We ran DFT (PBEsol) on InNaSiF6 [P312, #149] and found that its formation energy is -2.81 eV per atom.
We ran DFT (PBEsol) on YCu2Sn [Fm-3m] and found that its formation energy is -0.40 eV per atom.
We ran BEEF-vdW on In6Pd [P4/mmm, #123] and found that its formation energy is -0.11 eV per atom.
When Ta2LiNaS4 [P-3m1, #164] is calculated with PET-MAD-S 1.6 (machine-learned potential), the formation energy is -1.44 eV per atom.
When SnZnNa2Se4 [I-42m, #121] is calculated with DFT (PBEsol), the formation energy is -0.68 eV per atom.
We ran r2SCAN+rVV10 on BaSrAl4S4Se4 [C222] (remark: doubtful: it includes the strain energy of another functional's geometry) and found that its formation energy is -1.62 eV per atom.
We ran hybrid DFT (HSE06) on AlLaCl6 [Fm-3m, #225] and found that its formation energy is -1.99 eV per atom.
We ran optB88-vdW on Al4Nb2La [I4/mmm, #139] and found that its formation energy is -0.37 eV per atom.
When SnTiSr2O6 [I4/m, #87] is calculated with DFT-LDA, the formation energy is -3.12 eV per atom.
When NaK3H2O2Cl2 [Pm, #6] is calculated with MACE-MPA-0 (machine-learned potential), the formation energy is -1.68 eV per atom.
We ran mBEEF on LaY5Al4 [P4/mmm] (remark: doubtful: it includes the strain energy of another functional's geometry) and found that its formation energy is -0.36 eV per atom.
When barium titanium trisulfide (BaTiS3) [P4mm, #99] is calculated with SOGGA (remark: doubtful), the formation energy is -1.69 eV per atom.
We ran DFT (r2SCAN) on Ge3SeS5 [P3m1, #156] (remark: doubtful: it includes the strain energy of another functional's geometry) and found that its formation energy is -0.25 eV per atom.
When Ca2GeSiN4 [I-4] is calculated with BLYP+D3(BJ) (remark: doubtful: it includes the strain energy of another functional's geometry), the formation energy is -1.36 eV per atom.
We ran N12 on ZnAg2Ba [R-3m, #166] and found that its formation energy is -0.11 eV per atom.
When SrYAl2Ga2 [Imm2] is calculated with DFT (PBEsol), the formation energy is -0.45 eV per atom.
We ran DFT (r2SCAN) on Ag2In [Fd-3m] and found that its formation energy is 0.04 eV per atom.
We ran DFT (r2SCAN) on Zr4CN2 [I4/mmm, #139] (remark: doubtful: two programs disagree under PBEsol) and found that its formation energy is -1.45 eV per atom.
We ran hybrid DFT (HSE06) on Pt2PdFe [P4/mmm, #123] and found that its formation energy is -0.43 eV per atom.
When PdCoIn2 [Fm-3m] is calculated with DFT (r2SCAN), the formation energy is -0.20 eV per atom.
When Bi2Ca3Ba2O2 [P-4m2, #115] is calculated with MS1, the formation energy is -1.74 eV per atom.
We ran hybrid DFT (HSE06) on Al5PtMoNb [Pmm2, #25] (remark: doubtful: it includes the strain energy of another functional's geometry) and found that its formation energy is -0.56 eV per atom.
We ran SevenNet-l3i5+D3(BJ) (machine-learned potential) on BiYO2I2 [P4mm, #99] and found that its formation energy is -2.05 eV per atom.
When ZnLiCsS2 [I-4m2, #119] is calculated with DFT (PBEsol), the formation energy is -1.18 eV per atom.
We ran SCAN+rVV10 on BiLiS2 [R-3m, #166] and found that its formation energy is -0.66 eV per atom.
When Cd2K2OSe2 [C2/m, #12] is calculated with hybrid DFT (HSE06), the formation energy is -1.08 eV per atom.
We ran DFT (PBEsol) on Rh2CoAl3 [P-3m1] and found that its formation energy is -0.91 eV per atom.
We ran vdW-DF-C09 on CuLu3O6 [P-1, #2] (remark: doubtful: it includes the strain energy of another functional's geometry) and found that its formation energy is -3.04 eV per atom.
We ran DFT (r2SCAN) on Cs2Ni2CoS4 [Fmmm] and found that its formation energy is -0.88 eV per atom.
When CsNaS [R-3m] is calculated with mBEEF, the formation energy is -1.15 eV per atom.
When Pd2YCa [P4/mmm, #123] is calculated with hybrid DFT (HSE06), the formation energy is -0.92 eV per atom.
We ran DFT-LDA on YHSe2 [Pmn21, #31] and found that its formation energy is -1.23 eV per atom.